{"formula": "lone rhodium adatom at an A step on Rh(111) whose edge has silicon in every second site", "xc": "transition-state theory on PBEsol", "remark": "the same calculation in r2SCAN+rVV10 missed its lab check on barriers; the adatom is metastable, as it's lower once it enters or rearranges the surface; the added element's arrangement is assumed; the prefactor is assumed, and may be tenfold off", "per-path rate constant for interlayer exchange down the step at 25 °C [s⁻¹]": 6e+10}
{"formula": "single titanium adatom at a close-packed step of Cu(100)", "xc": "transition-state theory on RPBE with r2SCAN+rVV10's prefactor", "remark": "the same calculation in r2SCAN+rVV10 missed its lab check on barriers; the prefactor is assumed, and may be tenfold off", "per-path rate constant for interlayer exchange down the step at 25 °C [s⁻¹]": 2.8e+07, "per-path rate constant for interlayer exchange down the step at 100 °C [s⁻¹]": 2.9e+08, "per-path rate constant for interlayer exchange down the step at 250 °C [s⁻¹]": 4.3e+09, "per-path rate constant for interlayer exchange down the step at 400 °C [s⁻¹]": 1.9e+10}